Simulation summary

FeGe2, (100) thin film, with a thickness of about 9 Å by hybrid DFT (HSE06) => net magnetic moment 0.8 μB/atom
Rh, (0001) thin film, approximately 13 Å thick, with Ni on the outermost Rh sites by DFT (PBEsol) => net magnetic moment 0.3 μB/atom
TaCrB4 in P6/mmm, (11-20) surface, 9.2 Å film by DFT (r2SCAN) => net magnetic moment 0.3 μB/atom
BiMnS2Cl in Pnma, (010)-oriented surface, 5.7 Å thick film by DFT (r2SCAN) (remark: not the ground state) => net magnetic moment 1.0 μB/atom
AuCo2Hf2 in P4/mbm, (100)-oriented surface, 3.5 Å thick film by DFT (PBEsol) => net magnetic moment 0.2 μB/atom
Al2CeGe2 in P-3m1 by optB86b-vdW+SOC => net magnetic moment 0.2 μB/atom
MnCu2GeTe4 in Fmm2 by DFT (PBEsol) => net magnetic moment 0.5 μB/atom
ErV2Ga4 in I4/mmm by v2-sregTM => net magnetic moment 0.4 μB/atom
AlCoRh2 in Fm-3m, (110)-oriented surface, 6.3 Å thick film by DFT (r2SCAN) => net magnetic moment 0.8 μB/atom
CoRh2Ru in P4/mmm, (110)-oriented surface, 7.5 Å thick film by WC => net magnetic moment 0.4 μB/atom
wolframite-type FeMoO4 in P2/c by hybrid DFT (HSE06) => net magnetic moment 0.7 μB/atom
Cr3W2ZrN6 in P312 by MS-PBEl => net magnetic moment 0.5 μB/atom
Bi2U in P4/nmm by rMS-RPBEl (remark: not the ground state) => net magnetic moment 0.7 μB/atom
V2Ga2O7 in C2/m by hybrid DFT (HSE06) => net magnetic moment 0.2 μB/atom
Co5Nb in Cmmm by SCAN+rVV10 => net magnetic moment 1.1 μB/atom
PVS4 in C2/m by r2SCAN+D3(BJ) => net magnetic moment 0.3 μB/atom
Bi2CuU in P4/nmm by hybrid DFT (HSE06) (remark: not the ground state) => net magnetic moment 0.6 μB/atom
MnFe4Al3 in P4/mmm, (110) surface, 9.9 Å film by DFT (PBEsol) (remark: doubtful) => net magnetic moment 0.7 μB/atom
CuNpPO in P4/nmm, (100)-oriented surface, 3.7 Å thick film by hybrid DFT (HSE06) => net magnetic moment 0.8 μB/atom
InCe2 in P63/mmc by DFT (r2SCAN) => net magnetic moment 1.0 μB/atom
Heusler InAg2Dy, (110)-oriented surface, 4.9 Å thick film by DFT (PBEsol) => net magnetic moment 1.2 μB/atom
LaIrSbO6 in P312 by DFT (r2SCAN) => net magnetic moment 0.1 μB/atom
CuIrSrO5 in C2/c by hybrid DFT (HSE06) => net magnetic moment 0.2 μB/atom
SnVS4 in Pmn21, freestanding sheet, 1 layer thick by r2SCAN+rVV10 => net magnetic moment 0.2 μB/atom